Computed values

Crystal & Symmetry & Case & Functional & Remark & Result \\
\hline
unbroken, regular Zn-O bond in the vicinity of the a-SiO2-on-a-InGaZnO4 interface (model no. 2) & - & 0.1 Å into the amorphous SiO2 from interface 1, total charge 0, reaction: Zn-O + H2 → Zn-H + H-O & HSE06 & one path at one site in one model; may include a change elsewhere in the stack; not checked against measurements & forward activation energy 1.48 eV; ETS − EFS 1.37 eV; reaction energy 0.10 eV \\
amorphous In-Zn oxide (In:Zn = 1:1) & - & O atom (bonded to 3 In and 1 Zn; 3.47 Å from the defect) at an O vacancy (charge +2; the missing O was bonded to 3 In and 1 Zn; nearest metals Zn at 2.1 Å, In at 2.2 Å, In at 2.5 Å, In at 2.7 Å and Zn at 3.4 Å) & r2SCAN & such values missed their lab check; a learned potential made the glass & ¹⁷O quadrupole coupling C_Q (eQV_zz/h) 2.16 MHz; electric-field-gradient (EFG) asymmetry η 0.57 \\
GaN & - & Ga-on-N antisite, M_tot = 2 μ_B at q = +2, M_tot = 3 μ_B at q = +1 & HSE06 & the carrier changes its orbital on the way; such barriers missed their lab check, and real ones can be far lower & classical thermal barrier for electron capture from the 1D configuration-coordinate model, starting charge state +2 0.53 eV; electron capture barrier from Marcus theory (initial charge state +2) 0.60 eV; Eb (Marcus), hole capture, q = +1 0.09 eV \\
free pair of neutral tungsten and mercury atoms & - & spin-polarized (unrestricted), lowest state found & scalar-relativistic CCSD(T) & unlike r2SCAN's & N↑ − N↓ at 2 Å separation 4 \\
gaseous PbF4⁻ & - & doublet, anion of: lead tetrafluoride & ωB97X-D3(BJ) & - & zero-point energy correction 0.132 eV; lowest harmonic frequency 55 cm^-1; highest ν_harm 454 cm^-1 \\
P2 adsorbed on Ru(0001) & - & - & optB88-vdW//rev-vdW-DF2 & the same calculation in rev-vdW-DF2 missed its lab check; a pose with a barely broken bond is lower; some starts fell apart, so it may be short-lived & formation energy referenced to gas-phase PH3 and H2 -3.41 eV \\
BCl3 adsorbed on the Rh(211) surface & - & - & optB88-vdW//rev-vdW-DF2 & the same calculation in rev-vdW-DF2 missed its lab check & energy of adsorption (negative = exothermic) -1.73 eV; formation energy referenced to gas-phase HCl, BH3 and H2 -4.16 eV \\
V_O in a monoclinic-ZrO2(010) stack between TiN(001) electrodes & - & in the m-ZrO2 dielectric, 7.2 Å from the terminating plane of the electrode at interface 1, first shell of 3 Zr, density per area 9.2×10¹³ cm⁻² & LAK & one site in one model & q at EF of the electrode 0.00 e; Bader electrons gained by the electrode from the defect 0.07 \\
wz-AlN:Zn,Hf with 4.17% Zn and 4.17% Hf as percentages of all cation sites & - & unstressed, one Al44Zn2Hf2N48 SQS, +P to −P along the lowest unconstrained path located, 48 f.u. switched & HSE06 on r²SCAN+rVV10 geometries & not checked against measurements & polarisation switching barrier 81.5 meV per formula unit \\
fluorinated wz-ZnO(10-10), 11.9 F nm⁻² & - & ligand transfer F* + CCl4 → Cl* + CFCl3, which hands Cl to a top Zn atom (originally bonded to 4 F and 1 O), in-plane supercell area: 1.34 nm2 & r²SCAN+rVV10 & the product has a lower form; the surface is metastable, as it has a lower form & length of the newly formed Cl-Zn bond in the product 2.35 Å \\
Pd2Si & P-62m & (20-21) surface, outer planes as cut: Pd/Si/Pd/Pd2Si at depths of 0.0/0.1/0.4/0.5 Å & rev-vdW-DF2 & not checked against measurements & γ_surf (at mid-range chemical potentials) 1.62 J/m²; γ_surf (Si-poor limit) 1.66 J/m²; γ_surf (Si-rich limit) 1.57 J/m² \\
low-density a-InGaZnO4 (ρ = 5.24 g/cm³) & - & Ga atom (bonded to 4 O; 3.79 Å from the defect) at an O vacancy holding two H (charge +2; as one H on metal and a hydroxyl; the missing O was bonded to 2 Ga and 1 Zn; nearest metals Ga at 1.9 Å, Ga at 1.9 Å, Zn at 2.6 Å, In at 3.6 Å and Ga at 3.8 Å) & r2SCAN & such values missed their lab check; a learned potential made the glass & ⁷¹Ga C_Q -17.0 MHz; electric-field-gradient (EFG) asymmetry η 0.86 \\
clean Cu(100) & - & ordered monolayer of the phosphonic acid C10H6F17O3P (R-PO(OH)2 → RPO3H* + ½ H2, R = 1H,1H,2H,2H-perfluorodecyl), grafting density 3.16 molecules/nm², 1 per simulation cell & optB88-vdW on rev-vdW-DF2 geometries & not checked against measurements; noisy by about 0.05 eV & bare-substrate work function 4.85 eV \\
monoclinic HfO2 & P21/c & N on O's site next to N on O's site, charge +2, spin 1, on the O site with 3 Hf at a mean 2.08 Å and the O site with 3 Hf at a mean 2.08 Å, about C1 symmetry, nucleus: N with 1 N at 1.27 Å and 2 Hf at 2.22 to 2.26 Å, part of the defect and with the most spin & HSE06 & the sign means little, as η is near 1 & CQ(¹⁴N) 0.79 MHz; EFG asymmetry (Vxx − Vyy)/Vzz 0.96 \\
HfF4 (amorphous) & - & ligand transfer F* + Hacac → acac* + HF, which hands acac to a top Hf atom (originally bonded to 6 F), in-plane supercell area: 1.39 nm2 & rev-vdW-DF2//r²SCAN+rVV10 & r2SCAN+rVV10 missed its lab check on barriers; a higher saddle may lie on the way; one site of one small amorphous model & barrier height measured from the adsorbed state 0.77 eV; transition-state energy relative to the separated reactants -0.73 eV; reverse activation energy from the adsorbed products 0.14 eV; effective barrier including desorption, defined as the largest rise from any state to a later state 0.88 eV \\
beta-Si3N4 & - & P substituting for Si, charge 0, spin 1/2, about C1 symmetry, nucleus: N with 1 P at 1.69 Å and 2 Si at 1.74 to 1.75 Å, 1.69 Å from the atom with the most spin & r²SCAN on HSE06 geometries & this charge is never the stable one; in a test radical the isotropic part was over 25% off the all-electron value & ¹⁴N isotropic hyperfine coupling constant 25.0 MHz; b(¹⁴N) in A∥ = a + 2b 2.81 MHz \\
a-InGaO (In:Ga = 3:1) & - & In atom (bonded to 5 O at 2.10 to 2.18 Å), pristine, quenched model 4 & LAK on r²SCAN geometries & such values missed their lab check, which had only other elements; a learned potential made the glass & ¹¹⁵In nuclear quadrupole coupling constant (C_Q) 143 MHz \\
gas-phase reaction Co(allyl)(CO)3 → Co(CO)3 + allyl & - & - & ωB97M-V//PBE0-D3(BJ) & not checked against measurements; unsure, as CCSD(T) disagrees & BDE_298 208.6 kJ mol⁻¹; Gibbs free energy change of the reaction at 298 K and 1 bar 151 kJ mol⁻¹; Gibbs free energy change of the reaction at 500 K and 1 bar 111 kJ mol⁻¹; Gibbs free energy change of the reaction at 700 K and 1 bar 71 kJ mol⁻¹ \\
clean W(110) & - & reaction AlMe2(OiPr) → AlC4H10O* + CH3* (AlMe2(OiPr) = isopropoxodimethylaluminium) at a full inhibitor layer of (dimethylamino)trimethylsilane (bound by SiMe3(NMe2) → SiC5H14N* + ½ H2; 2.0 per nm²), 1.48 nm² periodic slab model & optB88-vdW//r²SCAN+rVV10 & not checked against measurements; from a constrained structure, not a true saddle; the top may be a constrained point on the way into the layer & transition-state energy relative to the separated reactants 0.40 eV; shift of the transition-state energy by the inhibitor, inhibited less uninhibited surface, each at its best site 2.94 eV \\
the reaction SiBr* → Br* + Si* on Si/Ti-terminated C54-TiSi2(131) (axes a < b < c) & - & - & r²SCAN+rVV10//rev-vdW-DF2 & the same calculation in rev-vdW-DF2 missed its lab check & forward barrier Ea,fwd, referenced to the adsorbed reactant 0.18 eV \\
2×1 reconstruction of the clean Si(001) surface & - & reaction SiF4(g) → SiF3* + F* (dissociative adsorption; the two halves go to the two atoms of one dimer) at whichever two nearby dimer atoms give the lowest path (bare Si and bare Si), 2.36 nm² simulation cell & r²SCAN+rVV10 & not checked against measurements & adsorption energy before reaction (negative if bound) -0.32 eV; reaction energy from separated reactants to product -1.81 eV \\
lone Y atom on a substrate-free pristine hexagonal bilayer SiO2 membrane & - & - & r²SCAN+rVV10 & not checked against measurements; the path didn't fully converge & Eb for penetration through the sheet, from the most stable site 2.18 eV \\
KCu4Sb2 & R-3m & r2SCAN structure & LAK + Boltzmann transport with a constant mean free path & the same calculation in r2SCAN missed its lab check; the mean Hall coefficient's sign depends on the scattering that is assumed; so anisotropic that a polycrystal's value can lie far from the mean; numerically unsure, as it hardly conducts in one direction & weak-field ordinary Hall coefficient at 295 K with the magnetic field along the a axis 19.0 ×10⁻¹⁰ m³/C; RH (ordinary, B → 0, B ∥ c, T = 295 K, negative if electron-like) 5.95 ×10⁻¹⁰ m³/C; ordinary Hall effect (OHE) coefficient averaged over orientations at 295 K (weak field, negative for electrons) 14.7 ×10⁻¹⁰ m³/C \\
γ-TiCu & P4/nmm & - & RPBE & not checked against measurements & G/A (ballistic) across (001) 0.519 ×10¹⁵ S/m²; G/A (ballistic) across (100) 0.713 ×10¹⁵ S/m²; G/A (ballistic) across (110) 0.679 ×10¹⁵ S/m²; G/A (ballistic) across (101) 0.688 ×10¹⁵ S/m²; G/A (ballistic) across (111) 0.672 ×10¹⁵ S/m²; mean ballistic G/A, averaged over all planes 0.655 ×10¹⁵ S/m² \\
gaseous CH2Br & - & name: bromomethyl radical & CCSD(T)//ωB97X-D3(BJ) & not checked against measurements & vertical IE 8.62 eV; vertical first electron affinity 0.20 eV; adiabatic electron affinity 0.90 eV; vertical detachment energy of the anion 1.78 eV \\
the gas-phase ion-pair formation e⁻ + GaBr3(OMe2) → GaBr3⁻ + Me2O⁺ + e⁻ & - & - & B2GP-PLYP-D3(BJ)//ωB97X-D3(BJ) & not checked against measurements & thermochemical threshold at 0 K 8.88 eV \\
amorphous In-Ga-Zn oxide (In:Ga:Zn = 2:2:1) & - & O atom (bonded to 2 In and 1 Ga; 3.06 Å from the defect) at interstitial H (charge -1; as a hydroxyl; nearest metals Ga at 2.5 Å, In at 2.7 Å, Ga at 3.2 Å, In at 3.2 Å and Ga at 3.5 Å) & LAK on r²SCAN geometries & such values missed their lab check; a learned potential made the glass; it may ionize in a larger cell; metals trap two of the electrons, and in HSE06 such forms are almost never as stable as charge +1; includes a lasting rearrangement of the glass & ¹⁷O quadrupole coupling C_Q (eQV_zz/h) 4.70 MHz \\
gas-phase dissociative electron attachment e⁻ + Cu(OH)(dmap) → Cu(OH)⁻ + dmap & - & dmap: 1-dimethylamino-2-propoxo & PBE0-D3(BJ)//ωB97X-D3(BJ) & not checked against measurements & thermochemical threshold at 0 K 2.22 eV \\
the aqueous cleavage of the Si-O bond of Si(OH)3-OH by H2PO4⁻ & - & 3 further explicit waters, etchant at 1 mol/L, associative path & LC-ωPBE-D3(BJ)/SMD//B3LYP-D4 & this method missed its lab check; the change with temperature is unreliable & log₁₀(k_TST/s⁻¹) per bond (80 °C, [etchant] = 1 M) 3.2; log₁₀(k_TST/s⁻¹) per bond (160 °C, [etchant] = 1 M) 3.3 \\
reaction Ru(cyclo[CCHCHCHCH])* → Ru* + cyclo[CCHCHCHCH]* on Ru/Si-terminated CsCl-type RuSi(110) & - & - & harmonic transition-state theory on r²SCAN+rVV10//rev-vdW-DF2 & the same calculation in rev-vdW-DF2 missed its lab check on barriers; no saddle, and the path may rise further & log₁₀ of the forward rate constant kf (s⁻¹) at 200 °C -5.2; log₁₀ of the forward rate constant kf (s⁻¹) at 300 °C -1.9; log₁₀ of the forward rate constant kf (s⁻¹) at 400 °C 0.4; common logarithm of the rate constant of the back reaction in s⁻¹ per site, at 300 °C and unit coverages 7.6 \\
amorphous oxide with a metal composition of In:Ga:Zn = 1:3:2 & - & O atom (bonded to 1 In, 1 Ga and 1 Zn; to 1 In, 1 Ga and 2 Zn without the defect; 2.49 Å from the defect) at an O vacancy holding one H (charge -1; as H on metal; the missing O was bonded to 2 In, 1 Ga and 1 Zn; nearest metals In at 2.0 Å, In at 2.2 Å, Ga at 2.2 Å, Zn at 2.3 Å and Ga at 3.5 Å) & HSE06 on r²SCAN geometries & such values missed their lab check; a learned potential made the glass; metals trap two of the electrons, and in HSE06 such forms are almost never as stable as charge +1 & ¹⁷O quadrupole coupling C_Q (eQV_zz/h) 4.52 MHz \\
amorphous In-Ga-Zn oxide (In:Ga:Zn = 1:2:1) & - & Ga atom (neighbours O at 1.81, 1.82 and 1.90 Å; nearest metal Zn at 2.78 Å; 1.78 Å from the defect) with the most spin in its sphere at an O vacancy (charge +1; the missing O was bonded to 1 In, 2 Ga and 1 Zn; nearest metals Ga at 1.8 Å, In at 1.9 Å, Ga at 2.1 Å, Zn at 2.5 Å and Zn at 3.5 Å) & LAK on r²SCAN geometries & not checked against measurements; a learned potential made the glass; the isotropic part lacks core polarization; this form is never the stable one in HSE06 & isotropic ⁶⁹Ga hyperfine interaction A_iso 984 MHz; ⁶⁹Ga principal HFCC (smallest in magnitude) 914 MHz; intermediate-magnitude principal component of the gallium-69 hyperfine interaction 921 MHz; ⁶⁹Ga HFC tensor principal value of greatest magnitude 1118 MHz \\